Calculated properties

We ran r2SCAN on a Zr₄CoP(001) slab (#124) (terminated by half a plane of CoP, with 4 Zr beneath) and found that its tensile surface stress τ averaged over in-plane directions is 0.8 N/m.
When the (100) surface of LaPd2SbP (P4/nmm) (ending in LaPd2SbP over LaPd2SbP) is calculated with r2SCAN, the tensile surface stress τ averaged over in-plane directions is 1.6 N/m.
We ran r2SCAN on the (001) surface of Sc5Ge2Te2 (Cmce) (ending in half a plane of ScTe2 over Ge) and found that its tensile surface stress τ averaged over in-plane directions is 0.3 N/m.
We ran r2SCAN on the (001) surface of Ru2Sn3 (P-4c2) (ending in half a plane of RuSn2 over Ru) and found that its tensile surface stress τ averaged over in-plane directions is 0.7 N/m.
When the (001) surface of Cs2CrCl4 (I4/mmm) (ending in CsCl over CrCl2) is calculated with r²SCAN+rVV10, the tensile surface stress τ averaged over in-plane directions is 0.0 N/m.
When a VFeP(210) slab (#62) (P-terminated, with V beneath) is calculated with r2SCAN, the tensile surface stress τ averaged over in-plane directions is 0.9 N/m.
When the (0001) surface of Y2Rh3Ge (R-3m) (ending in half a plane of Ge over Y) is calculated with r2SCAN, the tensile surface stress τ averaged over in-plane directions is 3.6 N/m.
We ran r2SCAN on an YNiGa₂(010) slab (#63) (Y-terminated, with 2 Ga beneath) and found that its tensile surface stress τ averaged over in-plane directions is 0.5 N/m.
We ran r²SCAN+rVV10 on the (001) surface of Sb2F13 (P-1) (ending in F over F) (remark: The work function lies outside the usual range, so it may be wrong) and found that its tensile surface stress τ averaged over in-plane directions is 0.0 N/m.
We ran r2SCAN on the (101) surface of Ti2Ir (I4/mmm) (ending in Ti over Ir) and found that its tensile surface stress τ averaged over in-plane directions is 3.4 N/m.
We ran r2SCAN on the (021) surface of Y2Ni3Si5 (Ibam) (ending in Y2Ni3Si5 over Y2Ni3Si5) and found that its tensile surface stress τ averaged over in-plane directions is 2.3 N/m.
We ran r2SCAN on a pyrite-type RhSe₂(110) slab (terminated by half a plane of Se, with RhSe and Se beneath) and found that its tensile surface stress τ averaged over in-plane directions is 1.5 N/m.
When the (010) surface of La6Sn2Si (Amm2) (ending in La over Sn) is calculated with r2SCAN, the tensile surface stress τ averaged over in-plane directions is 0.5 N/m.
When a HoCu₄In(100) slab (#216) (terminated by half a plane of Ho, with 2 Cu beneath) is calculated with r2SCAN, the tensile surface stress τ averaged over in-plane directions is 1.2 N/m.
We ran r2SCAN on the (101) surface of PbO2 (Pnma) (ending in O over Pb) and found that its tensile surface stress τ averaged over in-plane directions is 2.7 N/m.
We ran r2SCAN on a CrNiP(001) slab (#62) (Cr-terminated, with P beneath) and found that its tensile surface stress τ averaged over in-plane directions is 1.3 N/m.
We ran r2SCAN on the (100) surface of Cu2GaF6 (Pnnm) (ending in 2 F over F) and found that its tensile surface stress τ averaged over in-plane directions is 0.4 N/m.
We ran r2SCAN on a ZnRhF₆(011̄2) slab (#148) (F-terminated, with 2 F beneath) and found that its tensile surface stress τ averaged over in-plane directions is 0.5 N/m.
When a DyAsTe(102) slab (#62) (As-terminated, with Te beneath) is calculated with r2SCAN (remark: 4f levels left out), the tensile surface stress τ averaged over in-plane directions is 0.6 N/m.
When the (101) surface of Ba2Sc2Bi2S (I4/mmm) (ending in half a plane of ScS over Ba) is calculated with r²SCAN+rVV10, the tensile surface stress τ averaged over in-plane directions is 0.7 N/m.
We ran r²SCAN+rVV10 on a NaCl-type YTe(110) slab (YTe-terminated, with YTe beneath) and found that its tensile surface stress τ averaged over in-plane directions is 0.9 N/m.
When the (010) surface of Os4Al13 (C2/m) (ending in Os4Al13 over Os4Al13) is calculated with r2SCAN, the tensile surface stress τ averaged over in-plane directions is 2.5 N/m.
We ran r2SCAN on a cubic ZrN(111) slab (terminated by half a plane of Zr, with N beneath) and found that its tensile surface stress τ averaged over in-plane directions is 0.5 N/m.
We ran r2SCAN on the (0001) surface of Zr6ON (R-3) (ending in half a plane of O over 3 Zr) and found that its tensile surface stress τ averaged over in-plane directions is 0.9 N/m.